Calculated properties

- SnPbGe3Si3 (Pm, no. 6), biaxial ε_∥ = -1.6%, (001) plane: WC elastic strain energy 5.865 meV per atom, mean biaxial stress (tension positive) -2.345 GPa
- BaMgPH (P6_3mc, no. 186), (0001) in-plane biaxial strain of -3%, no out-of-plane cell relaxation: DFT (PBEsol) elastic strain energy 16.86 meV per atom, mean biaxial stress (tension positive) -4.201 GPa